* AgP₃Se₆ in C2, No. 5: r2SCAN and r2SCAN+rVV10 largest electro-optic tensor element rij 25.2 pm/V, max. electro-optic FOM (n³r) 865 pm/V, largest electro-optic n³r normalised to the permittivity along the field 31.9 pm/V
* potassium nitrite (KNO₂) in Cm, No. 8: r2SCAN largest electro-optic tensor element rij 2.22 pm/V, max. electro-optic FOM (n³r) 7.48 pm/V, largest electro-optic n³r normalised to the permittivity along the field 1.81 pm/V
* Na5Nd4Si4O16F in I-4: r2SCAN largest electro-optic tensor element rij 0.35 pm/V, max. electro-optic FOM (n³r) 1.83 pm/V, largest electro-optic n³r normalised to the permittivity along the field 0.13 pm/V
* WMoSe4 in P-6m2: r2SCAN and r2SCAN+rVV10 largest electro-optic tensor element rij 0.26 pm/V, max. electro-optic FOM (n³r) 15.7 pm/V, largest electro-optic n³r normalised to the permittivity along the field 1.02 pm/V
* C₅H₄MgN₂O₅ in P2₁, No. 4: r2SCAN and r2SCAN+rVV10 largest electro-optic tensor element rij 2.23 pm/V, max. electro-optic FOM (n³r) 9.87 pm/V, largest electro-optic n³r normalised to the permittivity along the field 2.34 pm/V
* Tl2MoO4 in C2: r2SCAN largest electro-optic tensor element rij 3.18 pm/V, max. electro-optic FOM (n³r) 28.1 pm/V, largest electro-optic n³r normalised to the permittivity along the field 1.64 pm/V
* ordered In₀.₈₇₅Ga₀.₁₂₅P in F4̄3m, No. 216: r2SCAN and r2SCAN+rVV10 largest electro-optic tensor element rij 2.49 pm/V, max. electro-optic FOM (n³r) 74.9 pm/V, largest electro-optic n³r normalised to the permittivity along the field 5.99 pm/V, RI 3.108
* BeHgS₂ in Cm, No. 8: r2SCAN largest electro-optic tensor element rij 10.3 pm/V, max. electro-optic FOM (n³r) 182 pm/V, largest electro-optic n³r normalised to the permittivity along the field 10.5 pm/V
* half-Heusler TiNiSn in F-43m: r2SCAN largest electro-optic tensor element rij 0.61 pm/V, max. electro-optic FOM (n³r) 60.5 pm/V, largest electro-optic n³r normalised to the permittivity along the field 2.12 pm/V, RI 4.631
* Zn4TeSe2S in I-42m: r2SCAN largest electro-optic tensor element rij 2.88 pm/V, max. electro-optic FOM (n³r) 48.7 pm/V, largest electro-optic n³r normalised to the permittivity along the field 5.00 pm/V
* Ca2WO5 in C2: r2SCAN largest electro-optic tensor element rij 2.59 pm/V, max. electro-optic FOM (n³r) 16.1 pm/V, largest electro-optic n³r normalised to the permittivity along the field 1.91 pm/V
* β-NaFeO2-type cadmium germanium nitride: r2SCAN largest electro-optic tensor element rij 0.50 pm/V, max. electro-optic FOM (n³r) 7.31 pm/V, largest electro-optic n³r normalised to the permittivity along the field 0.62 pm/V
* AgYSe₂ in P4̄2₁m, No. 113: r2SCAN largest electro-optic tensor element rij 0.15 pm/V, max. electro-optic FOM (n³r) 3.21 pm/V, largest electro-optic n³r normalised to the permittivity along the field 0.19 pm/V
* ordered MgTe₀.₂Se₀.₈ in I4̄m2, No. 119: r2SCAN and r2SCAN+rVV10 largest electro-optic tensor element rij 0.33 pm/V, max. electro-optic FOM (n³r) 3.03 pm/V, largest electro-optic n³r normalised to the permittivity along the field 0.44 pm/V
* LiNbO3-type magnesium titanium trioxide in R3c, No. 161: r2SCAN largest electro-optic tensor element rij 20.3 pm/V, max. electro-optic FOM (n³r) 185 pm/V, largest electro-optic n³r normalised to the permittivity along the field 10.9 pm/V
* ordered Hf₀.₅Zr₀.₅S₃ in Pm, No. 6: r2SCAN and r2SCAN+rVV10 largest electro-optic tensor element rij 1.43 pm/V, max. electro-optic FOM (n³r) 17.5 pm/V, largest electro-optic n³r normalised to the permittivity along the field 2.97 pm/V
* Ta₂FeS₆ in Cm, No. 8: r2SCAN and r2SCAN+rVV10 largest electro-optic tensor element rij 1.82 pm/V, max. electro-optic FOM (n³r) 100 pm/V, largest electro-optic n³r normalised to the permittivity along the field 5.96 pm/V
* Al₄BaSe₇ in Pc, No. 7: r2SCAN and r2SCAN+rVV10 largest electro-optic tensor element rij 4.04 pm/V, max. electro-optic FOM (n³r) 49.3 pm/V, largest electro-optic n³r normalised to the permittivity along the field 3.73 pm/V
* ZnO in P3m1: r2SCAN largest electro-optic tensor element rij 4.25 pm/V, max. electro-optic FOM (n³r) 40.2 pm/V, largest electro-optic n³r normalised to the permittivity along the field 4.27 pm/V
* CaSrSeS in R3m, No. 160: r2SCAN and r2SCAN+rVV10 largest electro-optic tensor element rij 0.18 pm/V, max. electro-optic FOM (n³r) 1.86 pm/V, largest electro-optic n³r normalised to the permittivity along the field 0.18 pm/V
* VNaO₂F₂ in P2₁, No. 4: r2SCAN largest electro-optic tensor element rij 63.8 pm/V, max. electro-optic FOM (n³r) 577 pm/V, largest electro-optic n³r normalised to the permittivity along the field 29.1 pm/V
* BeHgTe₂ in P4̄m2, No. 115: r2SCAN and r2SCAN+rVV10 largest electro-optic tensor element rij 10.4 pm/V, max. electro-optic FOM (n³r) 311 pm/V, largest electro-optic n³r normalised to the permittivity along the field 19.1 pm/V
* SnPF₇ in P1, No. 1: r2SCAN and r2SCAN+rVV10 largest electro-optic tensor element rij 6.21 pm/V, max. electro-optic FOM (n³r) 24.9 pm/V, largest electro-optic n³r normalised to the permittivity along the field 1.79 pm/V
* In₄CdP₄S in R3m, No. 160: r2SCAN and r2SCAN+rVV10 largest electro-optic tensor element rij 3.46 pm/V, max. electro-optic FOM (n³r) 90.7 pm/V, largest electro-optic n³r normalised to the permittivity along the field 7.60 pm/V
* CuMgLaP₂ in P3m1, No. 156: r2SCAN largest electro-optic tensor element rij 1.85 pm/V, max. electro-optic FOM (n³r) 77.0 pm/V, largest electro-optic n³r normalised to the permittivity along the field 3.83 pm/V
* Ca4ZnO5 in I4: r2SCAN largest electro-optic tensor element rij 3.09 pm/V, max. electro-optic FOM (n³r) 22.4 pm/V, largest electro-optic n³r normalised to the permittivity along the field 1.51 pm/V
* TaInMg₂O₆ in R3, No. 146: r2SCAN largest electro-optic tensor element rij 5.67 pm/V, max. electro-optic FOM (n³r) 43.7 pm/V, largest electro-optic n³r normalised to the permittivity along the field 2.49 pm/V
* CuHo₃SiS₇ in P6₃, No. 173: r2SCAN largest electro-optic tensor element rij 1.31 pm/V, max. electro-optic FOM (n³r) 22.7 pm/V, largest electro-optic n³r normalised to the permittivity along the field 1.36 pm/V
* LaSnF7 in P21: r2SCAN largest electro-optic tensor element rij 0.81 pm/V, max. electro-optic FOM (n³r) 2.58 pm/V, largest electro-optic n³r normalised to the permittivity along the field 0.38 pm/V
* Ga2TeSe2 in Cc: r2SCAN and r2SCAN+rVV10 largest electro-optic tensor element rij 5.19 pm/V, max. electro-optic FOM (n³r) 103 pm/V, largest electro-optic n³r normalised to the permittivity along the field 8.68 pm/V
* BeCdTe₂ in Cm, No. 8: r2SCAN and r2SCAN+rVV10 largest electro-optic tensor element rij 3.32 pm/V, max. electro-optic FOM (n³r) 69.5 pm/V, largest electro-optic n³r normalised to the permittivity along the field 6.95 pm/V
* Y6ZnGe2S14 in P3: r2SCAN largest electro-optic tensor element rij 2.12 pm/V, max. electro-optic FOM (n³r) 36.9 pm/V, largest electro-optic n³r normalised to the permittivity along the field 1.91 pm/V